Calculated properties

- PbMn2Br6 [C2/m]: LDA formation energy -1.1 eV/atom
- Ba<sub>3</sub>As<sub>2</sub>O<sub>2</sub>Se<sub>6</sub> [P-3m1, trigonal]: PBEsol formation energy -1.3 eV/atom
- Rb<sub>2</sub>NaIrCl<sub>6</sub> [P-3m1, trigonal]: PBEsol formation energy -1.4 eV/atom
- MgLaNiAl [Cmc2<sub>1</sub>, orthorhombic]: SevenNet-l3i5 (machine-learned potential) formation energy -0.4 eV/atom
- ScRuNiZn [F-43m, cubic]: OFR2 (remark: doubtful: it includes the strain energy of another functional's geometry) formation energy -0.3 eV/atom
- ZrGeSeTe<sub>3</sub> [Cmc2<sub>1</sub>, orthorhombic]: r2SCAN-L (remark: doubtful: it includes the strain energy of another functional's geometry) formation energy -0.7 eV/atom
- InSn<sub>3</sub>Se<sub>4</sub> [P4/mmm, tetragonal]: BEEF-vdW (remark: doubtful: it includes the strain energy of another functional's geometry) formation energy -0.4 eV/atom
- Ti<sub>3</sub>In<sub>2</sub>Se<sub>6</sub> [C2/m, monoclinic]: MACE-MPA-0 (machine-learned potential) formation energy -0.9 eV/atom
- Co8InGaAl6 [Fmmm, no. 69]: PET-OMat-S (machine-learned potential) formation energy -0.4 eV/atom
- scheelite LiYF<sub>4</sub>: LDA (remark: doubtful: it includes the strain energy of another functional's geometry) formation energy -4.0 eV/atom
- NiZnGeO<sub>4</sub> [Cmcm, orthorhombic]: PBEsol (remark: not the ground state) formation energy -1.3 eV/atom
- GdRhSi [Pnma, orthorhombic]: SevenNet-l3i5 (machine-learned potential) formation energy -1.0 eV/atom
- In<sub>6</sub>AlGa<sub>3</sub>P<sub>10</sub> [C2, monoclinic]: PBEsol (remark: doubtful: it relaxed to a cell whose proportions differ from the given one's by over 8%) formation energy -0.3 eV/atom
- SrPSe<sub>3</sub> [P2<sub>1</sub>/c, monoclinic]: r2SCAN (remark: doubtful: it includes the strain energy of another functional's geometry) formation energy -1.1 eV/atom
- NiCuAl<sub>2</sub> [R3m, rhombohedral]: r2SCAN formation energy -0.1 eV/atom
- CrMo3B4 [Cm]: PBEsol formation energy -0.5 eV/atom
- MgCd<sub>3</sub>Zn<sub>2</sub>Te<sub>2</sub>S<sub>4</sub> [Cm, monoclinic]: HSE06 formation energy -0.8 eV/atom
- Y<sub>3</sub>CuZn<sub>2</sub> [P4/mmm, tetragonal]: PET-OMAD-S (machine-learned potential) formation energy -0.3 eV/atom
- ScAl<sub>3</sub>As<sub>4</sub>S<sub>16</sub> [I-4, tetragonal]: HSE06 formation energy -0.6 eV/atom
- Ca<sub>6</sub>Sc<sub>2</sub>N<sub>2</sub>BiSb<sub>3</sub> [C2, monoclinic]: optB88-vdW (remark: doubtful: it includes the strain energy of another functional's geometry) formation energy -1.4 eV/atom
- RbAu<sub>2</sub>AsS<sub>4</sub> [I222, orthorhombic]: PBEsol formation energy -0.3 eV/atom
- Pd<sub>6</sub>Te<sub>5</sub>S [R32, rhombohedral]: r2SCAN formation energy -0.3 eV/atom
- VMo [P4/nmm]: r2SCAN formation energy -0.1 eV/atom
- Zr<sub>2</sub>InAl [P4/mmm, tetragonal]: HSE06 (remark: doubtful: it includes the strain energy of another functional's geometry) formation energy -0.5 eV/atom